DFT results

1. Zr5Si2As in Fmmm, orthorhombic, Nb(Zr) center (4-fold site), 1/20 substitution: HISS density of states within about 0.4 eV of the Fermi level 0.597 states/eV per atom
2. Cd2Zn3S3Se2 in R3m, rhombohedral, (11-20)-oriented surface, d_slab = 6.0 Å: HSE06 hybrid DFT ionization potential 6.42 eV
3. Mn3Co2Pt3Ni4 in P4mm, tetragonal: WC density of states within about 0.4 eV of the Fermi level 1.256 states/eV per atom, spin polarisation near the Fermi level -4.48 %, largest spin moment on one atom 3.348 μB
4. L10 CoNi, (110)-oriented surface, d_slab = 8.6 Å: rMGGAC work function 4.59 eV
5. BaThSb2 in R-3m, (11-20) surface, 9.2 Å film: HSE06 hybrid DFT electron affinity 3.00 eV
6. InAl3P3As in Pmm2, orthorhombic: HSE06 hybrid DFT theoretical widest gap near the Fermi level 2.081 eV, theoretical gap between filled and empty levels 2.081 eV
7. YAgAl in P-6m2, hexagonal, (11-20)-oriented surface, d_slab = 11.4 Å: HSE06 hybrid DFT (remark: doubtful: the cells may differ in a second way, such as a distortion that only some of them made, so their differences needn't come from the stated change) work function 3.80 eV
8. Li8Te3SeO16 in P2, monoclinic: DFT (PBEsol) volume 10.6 Å³/atom
9. Zr5VRu4 in P4/mmm, (110) surface, 9.1 Å film: r2SCAN meta-GGA (remark: doubtful) surface energy 1.91 J/m2
10. RbLiPbCl6 in P312: DFT-LDA electron effective mass 1.18 m_e
11. WRh2Co, (100) film, ~8 Å slab cut parallel to the {0001} planes of the hexagonal parent structure: r2SCAN meta-GGA density of states within about 0.2 eV of the Fermi level 0.637 states/eV per atom, spin polarisation near the Fermi level -28.70 %, largest spin moment on one atom 1.638 μB
12. Sc2MnNi2 in C2/m, monoclinic, neutral Va(Mn) center, calculated in a cell of 30 atoms: WC density of states within about 0.4 eV of the Fermi level 0.947 states/eV per atom, spin polarisation near the Fermi level -4.10 %, net spin moment of the cell 3.238 μB, largest spin moment on one atom 3.223 μB
13. Ag2AlTe3 in Cc, monoclinic: r2SCAN+SOC density of states within about 0.4 eV of the Fermi level 0.458 states/eV per atom
14. BaCuO2 in P3_121, trigonal, neutral Va(Cu) center, calculated in a cell of 36 atoms: r2SCAN meta-GGA density of states within about 0.4 eV of the Fermi level 0.472 states/eV per atom
15. Ca6Pd5Ag, (010) film, roughly 15 Å in thickness, a {110} face of the cubic parent, outermost calcium substituted with lanthanum: HSE06 hybrid DFT density of states within about 0.2 eV of the Fermi level 0.532 states/eV per atom
16. quadruple perovskite CaPd3V4O12, Ta(V) center, 1/8 substitution: WC (remark: doubtful: it includes the strain energy of another functional's geometry) substitution energy -1.50 eV